Simulation summary

- trigonal MoNbAs2 in P-3m1, #164: GGA-PBE volume per atom 17.0 Å³/atom
- orthorhombic CrGeTe2 in Pnnm, #58: PET-OMat-S (machine-learned potential) volume per atom 25.9 Å³/atom
- monoclinic InSe in C2/m: r²SCAN+D3(BJ) volume per atom 26.9 Å³/atom
- rhombohedral AlBAs2 in R3m, #160: GGA-PBE volume per atom 18.7 Å³/atom
- SnGeS2Se2 in Pm: MACE-MPA-0+D3(BJ) (machine-learned potential) volume per atom 22.5 Å³/atom
- orthorhombic In3Al2As2Sb3 in Imm2, #44: GGA-PBE volume per atom 30.9 Å³/atom
- AuInSn2 in P4/mmm: PET-OMat-S (machine-learned potential) volume per atom 25.1 Å³/atom
- tetragonal SiC3 in P-4m2, #115: r²SCAN volume per atom 8.0 Å³/atom